First-principles data

| compound | case | method | remark | initial-state O 1s binding energy relative to the average for oxygen in the defect-free film [eV] | O 1s binding energy shift without final-state effects, relative to the same atom in the absence of the defect [eV] |
|---|---|---|---|---|---|
| glassy InGaZnO4 | O atom (bonded to 2 Ga and 1 Zn; 3.92 Å from the defect) at an O vacancy (charge +2; the missing O was bonded to 2 In and 1 Ga; nearest metals In at 2.3 Å, Ga at 2.9 Å, In at 3.0 Å, Ga at 3.7 Å and Ga at 3.8 Å) | r²SCAN | not checked against measurements; a learned potential made the glass; without the cell's charged background, about 0.2 eV higher per unit of positive charge; with the core hole its sign may differ | -0.16 | 0.07 |
| glassy Ga2O3 | O atom (bonded to 3 Ga; 2.81 Å from the defect) (the higher in shift of 2 such) at interstitial H (charge -1; as H on metal; nearest metals Ga at 1.6 Å, Ga at 2.2 Å, Ga at 2.5 Å, Ga at 2.6 Å and Ga at 3.2 Å) | r²SCAN | not checked against measurements; a learned potential made the glass; usually not the lowest form at this charge; includes a lasting rearrangement of the glass; without the cell's charged background, about 0.2 eV higher per unit of positive charge; with the core hole its sign may differ | 0.13 | 0.11 |